Task: estimate the r2SCAN meta-GGA result for tetragonal Rh5V4Mg [P4/mmm, #123].
Answer: ρλ along the worst axis 14.8 ×10⁻¹⁶ Ω m²

Q: What does r2SCAN meta-GGA give for rhombohedral SnGaCu [R-3m, #166]?
A: The ρλ along the worst axis is 10.1 ×10⁻¹⁶ Ω m².

Task: estimate the r2SCAN meta-GGA result for hexagonal CoS (cobalt(II) sulfide) [P63/m, #176].
Answer: ρλ along the worst axis 282 ×10⁻¹⁶ Ω m²

Q: What does r²SCAN+U give for tetragonal Cr2Sr2O5N [P4/mmm, #123]?
A: The ρλ along the worst axis is 232 ×10⁻¹⁶ Ω m².

Task: estimate the r2SCAN meta-GGA result for tetragonal AuNi4La2P3 [P-4m2, #115].
Answer: ρλ along the worst axis 46.6 ×10⁻¹⁶ Ω m²

Q: What does r2SCAN meta-GGA give for orthorhombic Ga6YCa [Pmm2, #25]?
A: The ρλ along the worst axis is 31.2 ×10⁻¹⁶ Ω m².

Task: estimate the r2SCAN meta-GGA result for BaAu3Sn4 [P4/mmm].
Answer: ρλ along the worst axis 57.0 ×10⁻¹⁶ Ω m²

Q: What does r2SCAN meta-GGA give for Y2CoRhB2N2 [P-4m2]?
A: The ρλ along the worst axis is 37.2 ×10⁻¹⁶ Ω m² and the charge-current spin polarization Pj is 4 %.

Task: estimate the r2SCAN meta-GGA result for tetragonal Mo2WV [P4/mmm, #123].
Answer: ρλ along the worst axis 8.88 ×10⁻¹⁶ Ω m²

Q: What does r2SCAN meta-GGA give for Ca2PtZn4Ge3 [P-4m2]?
A: The ρλ along the worst axis is 47.8 ×10⁻¹⁶ Ω m².

Q: What does r2SCAN meta-GGA give for orthorhombic Pt8La2Si [Amm2, #38]?
A: The ρλ along the worst axis is 27.6 ×10⁻¹⁶ Ω m².

Task: estimate the r2SCAN meta-GGA result for Ba2RhIrGa6 [C2/m].
Answer: ρλ along the worst axis 49.5 ×10⁻¹⁶ Ω m²